Calculated properties

amorphous In-Zn-O with In:Zn = 1:3, Zn atom (neighbours O at 1.94 and 1.99 Å; H at 1.59 and 1.74 Å; nearest metal Zn at 2.83 Å; 1.59 Å from the defect) at an O vacancy holding two H (charge 0; as two H on metals; the missing O was bonded to 4 Zn; nearest metals Zn at 1.7 Å, Zn at 2.0 Å, Zn at 2.5 Å, Zn at 3.1 Å and Zn at 3.4 Å)
functional: HSE06 ΔSCF on r2SCAN geometries
remark: not checked against measurements; a learned potential made the glass; includes a lasting rearrangement of the glass
XPS chemical shift ΔEb of the Zn 2p level relative to its mean in the defect-free film: 0.16 eV